When Ru2PtNi (P2/m) (at 3 GPa) is calculated with rev-vdW-DF2, the electronic DOS in a window of about ±0.2 eV centered on the Fermi energy is 1.515 states/eV per atom and the average Fermi velocity is 3.080 10⁵ m/s.

We ran LDA on SnCa (#63) and found that its electronic DOS in a window of about ±0.2 eV centered on the Fermi energy is 0.509 states/eV per atom.

We ran LAK on TaNbCN (P63mc) (+1.6% biaxial strain in the (0001) plane) and found that its electronic DOS in a window of about ±0.2 eV centered on the Fermi energy is 0.272 states/eV per atom.

When ordered InP0.5Sb0.5 (#156) is calculated with r²SCAN (remark: doubtful), the electronic DOS in a window of about ±0.2 eV centered on the Fermi energy is 0.024 states/eV per atom.

We ran LDA on Ru5Pt3Ni2 (P2/m) (on the lattice of Fe5Pt3Ni2) (remark: doubtful) and found that its electronic DOS in a window of about ±0.2 eV centered on the Fermi energy is 1.162 states/eV per atom.

We ran GGA-PBE on CaIn2 (P63/mmc) (+1.5% biaxial strain in the (10-10) plane) and found that its electronic DOS in a window of about ±0.2 eV centered on the Fermi energy is 0.169 states/eV per atom.

When NbZrPb2O6 (#123) ([001] axis strained uniaxially by +2%) is calculated with TPSS, the electronic DOS in a window of about ±0.2 eV centered on the Fermi energy is 0.344 states/eV per atom, the E_strained − E_unstrained is 4.348 meV per atom and the uniaxial stress (tension positive) is 5.033 GPa.

When InLi (#227) is calculated with GGA-PBEsol (remark: doubtful), the electronic DOS in a window of about ±0.2 eV centered on the Fermi energy is 0.198 states/eV per atom.